Computed values

* GaS (gallium monosulfide), 2D sheet, in-plane strain: +1.2%, biaxial: LDA theoretical band gap 2.46 eV
* Ta2O5 in Cmmm, -0.5% biaxial strain in the (001) plane: HSE06@PBE theoretical band gap 3.98 eV [expt.: unstrained Ta2O5 (phase not stated): band gap = 4.0 eV (approximate)]
* TiCu in P4/nmm, -1.5% biaxial strain in the (001) plane: LDA theoretical band gap 0.00 eV
* Zn2MnSi in No. 225, at a pressure of 12 GPa: r2SCAN theoretical band gap 0.00 eV
* CsRbSnBr6 in No. 216: HSE06 theoretical band gap 2.44 eV
* Sb2Se2Te, sheet, -3% biaxial strain in its plane: HSE06@PBE theoretical band gap 1.35 eV
* In2AlP2Sb in No. 44: HSE06 theoretical band gap 0.95 eV
* β-trisilicon tetranitride, -0.8% uniaxial strain parallel to [0001]: PBE theoretical band gap 4.42 eV [expt.: unstrained Si3N4 (amorphous): band gap = 5.0 eV (stoichiometric)]
* SiGe in No. 40, strained +1.5% in shear between [001] and [010]: PBE0 theoretical band gap 1.68 eV [expt.: Si0.5Ge0.5 (alloy, amorphous): optical gap = 1.43 eV (film, hydrogenated a-Si,Ge:H, about 50 at.% Ge, magnetron sputtered, Tauc plot)]
* LuInSi2O7 in No. 5: HSE06@PBE theoretical band gap 5.14 eV
* Au5Sb in No. 155, under biaxial strain of -1.6% in the (0001) plane: LAK theoretical band gap 0.00 eV
* HfSiO4 (hafnium(IV) silicate) in No. 65: GW (G0W0@LDA) theoretical band gap 3.97 eV [expt.: HfSiO4 (amorphous): band gap = 6.0 eV]
* Ag2TaNbO6 in No. 146, under biaxial strain of +2.4% in the (11-20) plane: r2SCAN theoretical band gap 2.21 eV
* MgCd2Te3 in No. 156, under biaxial strain of +1% in the (0001) plane: WC theoretical band gap 0.97 eV
* Hf3Zr2N5 in No. 12, -1% uniaxial strain parallel to [100]: PBE theoretical band gap 0.00 eV
* W2Mo2Se7Te in No. 156, under biaxial strain of +1% in the (0001) plane: LDA theoretical band gap 0.53 eV